r²SCAN gives Ga₆AsBi₅ (No. 21) (on the lattice of Ga6AsSb5) an average nearest-neighbour interatomic distance of 2.567 Å and a mean distance between the bismuth site and the 4 closest atoms of 2.662 Å.
r²SCAN+D3(BJ) gives TiPtTe₄ (No. 10) a mean distance between the tellurium site and the 3 closest atoms of 2.741 Å.
PET-OMat-S (machine-learned potential) gives Rb₂GeBr₂I₂ (No. 139) a bulk modulus of 13 GPa.
GGA-PBEsol predicts that Hg2Zn4SeTe5 (P3m1) has a volumetric mass density of 6.581 g cm⁻³, an average nearest-neighbour interatomic distance of 2.626 Å, a lattice parameter a of 4.335 Å and a mean distance between the mercury site and the 4 closest atoms of 2.768 Å.